Computed values

Crystal & Space group & System & Theory & Remark & Result \\
\hline
MgH2OCl2 & Pnma & (100) surface, 8.8 Å film & BLYP & doubtful: it includes the strain energy of another functional's geometry & surface energy γ 0.20 J/m^2 \\
Heusler CuRh$_{2}$Sn & Fm-3m, #225 & substitutional platinum on the rhodium site, 1 in 16 & r2SCAN+SOC & - & substitutional energy 0.00 eV \\